Simulation summary

compound, space group, case, functional, remark, result, experiment
HfMoZr₆O₁₆, I222, -, GGA-PBEsol, -, alloy formation enthalpy from the C222 parent compounds HfZr₃O₈ and MoZr₃O₈ 3.267 meV atom⁻¹, -
RbLiSe, P4/nmm, "neutral v_Li center, 24-atom simulation cell", PBEsol+D3(BJ), "doubtful: the moment doesn't fit the electron count, so bands are partly filled on this k-mesh", net magnetic moment of the simulation cell (spin only) 0.833 μ_B; maximum site-projected spin moment 0.102 μ_B, -
Ni6AgBi, P4/mmm, -, PET-OMat-S (machine-learned potential), -, VRH shear modulus G 51.48 GPa; modulus of elasticity (Hill average) 138.9 GPa; elastic stiffness constant C11 240.1 GPa; elastic stiffness constant C12 92.45 GPa; elastic stiffness constant C13 128.4 GPa; elastic stiffness constant C33 202.5 GPa, -
(1 1 0) Nb₃Ru₄Al surface, P4/mmm, 4.3 Å thick layer, GGA-PBEsol, -, electronic DOS in a window of about ±0.2 eV centered on the Fermi energy 0.850 states/eV per atom, -
CaYIr, F-43m, "(110) surface, 11.9 Å film", PET-MAD-S 1.6+D3(BJ) (machine-learned potential), -, surface formation energy 1.11 J/m2, -
Co₂B, I4/mcm, -, r2SCAN meta-GGA, -, magnetization M 0.88 μB/atom, saturation moment per atom 0.507 μB (printed per 3d atom)
In₅SnSbAs₂Te, P1, -, GGA-PBEsol, -, atomic volume 32.4 Å^3/atom, -
FeRh₆Pt, P4/mmm, "Ni_Fe center, 1 out of 4", GGA-PBEsol, -, electronic DOS in a window of about ±0.4 eV centered on the Fermi energy 1.356 states/eV per atom; spin polarization near E_F 3.96 %; net magnetic moment of the simulation cell (spin only) 2.4 μ_B; maximum site-projected spin moment 2.813 μ_B, -
Al2Se3, I41md, "neutral Al vacancy, 30-atom cell", HSE06 hybrid DFT, -, computed largest energy gap near the Fermi level 2.218 eV; computed electronic gap between occupied and empty levels 0.000 eV, undoped Al2Se3 (α): band gap 3.1 eV
In₃Al₂P₄As, C2, -, mTASK, doubtful, m_e* 0.38 m_e, -
Cu₂O, Pn3̄m, "Pt_Cu center, 1 out of 16", mBEEF, doubtful: it includes the strain energy of another functional's geometry, energy of substitution 1.07 eV, -
Ti3Cu4Si2, P-62m, "(10-10) surface, 20.9 Å film", GGA-PBEsol, -, work function Φ 3.73 eV, -
(112̄0) NaTl₂CrCl₆ surface, P3̄m1, 13.8 Å thick layer, HSE06 hybrid DFT, -, electron affinity 3.88 eV, -
(0 0 1) BaAg₄As₂ surface, P4₂/mnm, 4.3 Å thick layer, GGA-PBEsol, -, ionisation energy 2.90 eV, -
(1 0 1) Ba₂La₄Sb₃O₂ surface, I4/mmm, 9.7 Å thick layer, GGA-PBEsol, -, surface formation energy 0.76 J/m2, -
Cd5ZnSe6, P31m, "(10-10) surface, 19.1 Å film", HSE06 hybrid DFT, -, electron affinity 4.22 eV, -
(0 1 0) Hg₂Zn₃Se₄Te surface, Imm2, 6.3 Å thick layer, GAM, -, ionisation energy 4.74 eV, -
Y4Zn3Sn, R-3m, "Zr substituting for Y (next to 1 Sn, 6 Y and 7 Zn), 1 in 16", GGA-PBEsol, -, cell length a 5.017 angstrom; lattice parameter c 24.80 angstrom; mean dopant–neighbour distance over the 14 closest atoms 3.203 angstrom; relative change in volume per atom -1.229 %, -
Cu₂BiO₃, P2₁/c, -, r2SCAN meta-GGA, -, formation energy per atom -0.83 eV/atom, -
ZrSn₃S₅Te₃, P3m1, -, rVV10, -, electronic DOS in a window of about ±0.4 eV centered on the Fermi energy 0.350 states/eV per atom, -
(112̄0) NiAuSnSb surface, P3m1, 4.1 Å thick layer, r2SCAN meta-GGA, -, electronic DOS in a window of about ±0.2 eV centered on the Fermi energy 0.545 states/eV per atom, -
tetragonal BiOBr, P4/nmm, "two-dimensional crystal, 3 ML", HSE06+D3, -, electron affinity 4.58 eV, -
Ti₂As, P31m, "Sc_Ti center (12-fold site), 1 out of 18", r2SCAN meta-GGA, -, cell length a 6.827 angstrom; lattice parameter c 3.604 angstrom; mean dopant–neighbour distance over the 12 closest atoms 2.887 angstrom; relative change in volume per atom 1.191 %, -
Y4GeBi2Te, P2/m, "Sb substituting for Te, 1 in 4", r2SCAN meta-GGA, -, electronic DOS in a window of about ±0.4 eV centered on the Fermi energy 0.198 states/eV per atom, -
(112̄0) ScTlGeBr₆ surface, P312, 7.0 Å thick layer, HSE06 hybrid DFT, -, electron affinity 3.23 eV, -
Mg₃Y₃Au₂Cu, P6̄2m, -, GGA-PBEsol, -, lowest zone-centre optic mode frequency (negative when imaginary) 76.63 cm⁻¹, -
GeS₂, Fdd2, "I_S center (site 2 of 3), 1 out of 24", GGA-PBEsol, -, net magnetic moment of the simulation cell (spin only) 1 μ_B; maximum site-projected spin moment 0.200 μ_B, -
ordered CaAl₃.₅Ga₀.₅, C222, -, PET-MAD-S 1.6 (machine-learned potential), -, atomic volume 21.0 Å^3/atom, -
Ti₃ZnAl, C2/c, "In_Al center, 1 out of 6", r2SCAN meta-GGA, -, cell length a 3.938 angstrom; unit cell dimension b 20.86 angstrom; lattice parameter c 3.939 angstrom; mean dopant–neighbour distance over the 12 closest atoms 2.889 angstrom; relative change in volume per atom 1.286 %, -
(101̄1) Ta₆V₇ surface, R3̄m, 8.5 Å thick layer, GGA-PBEsol, -, surface formation energy 2.95 J/m2, -
La3Pd4Ge4, C2/m, "Bi substituting for Ge (5-fold site), 1 in 12", SCAN+rVV10, doubtful: it includes the strain energy of another functional's geometry, energy of substitution 0.76 eV, -
ZrNb2Mo, P4/mmm, "(110) surface, 6.8 Å film", HSE06 hybrid DFT, -, work function Φ 4.48 eV, -